Calculated properties

[LAK on r2SCAN geometries] amorphous InGaZnO4 quenched at 270 K/ps, O atom (bonded to 1 Ga and 3 Zn; 3.89 Å from the defect) at an O vacancy holding two H (charge +2; as one H on metal and a hydroxyl; the missing O was bonded to 2 In and 2 Ga; nearest metals Ga at 1.8 Å, In at 2.0 Å, Ga at 2.4 Å, In at 2.6 Å and In at 3.7 Å) (remark: such values missed their lab check; a learned potential made the glass): quadrupole coupling C_Q of ¹⁷O = 2.51 MHz